Simulation summary

Within rev-vdW-DF2, the band of the O-H stretch of hydrogen-bonded OH bonded to Si (the lower in wavenumber of 2 such; one mode per cell) at the reacting site after the step O-H* + SiMe3(NEt2) → O-SiMe2(NEt2)* + CH4 on (101)-oriented alpha-cristobalite SiO2 with 4.9 Q3 Si-OH surface sites per nm² (1.6 nm² per periodic cell) (remark: such values missed their lab check in r2SCAN+rVV10; the product may have lower forms) is found to have a harmonic wavenumber of 2322 cm-1.